GGA-PBEsol run on NbIr (P4/mmm), Ni substituting for Ir, 1 in 16 finished: energy of substitution = 0.7 eV
r²SCAN run on Cd2Zn3S2Se3 (Imm2), Ga substituting for Zn (next to 2 S and 2 Se), 1 in 9 finished: energy of substitution = 1.6 eV
BEEF-vdW run on In3Ga3SSe5, Ge atom occupying a Ga lattice site (next to 1 In, 2 S and 1 Se) in a sheet, 1/9 substitution (remark: doubtful: it includes the strain energy of another functional's geometry) finished: energy of substitution = 1.4 eV
MACE-MPA-0 (machine-learned potential) run on Lu2C3N6 (R32, rhombohedral), S atom occupying a N lattice site, 1/24 substitution finished: energy of substitution = 1.3 eV
r²SCAN run on niobium sulfide Nb3S (C2, monoclinic), Zr atom occupying a Nb lattice site (4-fold site), 1/24 substitution finished: energy of substitution = -0.5 eV
MACE-MPA-0 (machine-learned potential) run on greenockite (cadmium sulfide), W atom occupying a Cd lattice site, 1/18 substitution finished: energy of substitution = 3.4 eV
HSE run on intermetallic MoPd6Al (P4/mmm, tetragonal), W atom occupying a Mo lattice site, 1/4 substitution (remark: doubtful: it includes the strain energy of another functional's geometry) finished: energy of substitution = -0.1 eV
PET-OMAD-S (machine-learned potential) run on MgAg2SnSe4 (I-4), Pb substituting for Ag (site 2 of 2), 1 in 8 finished: energy of substitution = 0.1 eV
AM05 run on magnesium lead fluoride MgPbF6 (R-3, rhombohedral), Sn atom occupying a Pb lattice site, 1/4 substitution (remark: doubtful: it includes the strain energy of another functional's geometry) finished: energy of substitution = -3.0 eV
r²SCAN run on ordered Mg0.2Zn0.8 (C2/m, monoclinic), Al atom occupying a Zn lattice site (site 1 of 2), 1/24 substitution (remark: doubtful) finished: energy of substitution = 0.0 eV
TM run on BaCaMg (C2/m), Na substituting for Ca, 1 in 12 (remark: doubtful: it includes the strain energy of another functional's geometry) finished: energy of substitution = 0.1 eV
r²SCAN run on vanadium cobalt silicide VCo3Si5 (I-4m2, tetragonal), Ni atom occupying a Co lattice site (next to 8 Si), 1/12 substitution finished: energy of substitution = -0.3 eV
r²SCAN run on molybdenum chromium carbide MoCrC2 (P-3m1, trigonal), Ni atom occupying a Cr lattice site (site 1 of 2), 1/8 substitution finished: energy of substitution = 1.8 eV
HSE run on Na2ZrGe2O7 (P-1, triclinic), N atom occupying an O lattice site (site 4 of 7), 1/14 substitution finished: energy of substitution = 5.1 eV
HSE run on intermetallic Hf3Ir2Au3 (P-62m, hexagonal), Pd atom occupying an Au lattice site, 1/9 substitution (remark: doubtful: it includes the strain energy of another functional's geometry) finished: energy of substitution = -0.5 eV
r²SCAN+SOC run on MgHfZn11 (P-1), Ag substituting for Zn (site 5 of 7), 1 in 22 (remark: doubtful: it includes the strain energy of another functional's geometry) finished: energy of substitution = 0.1 eV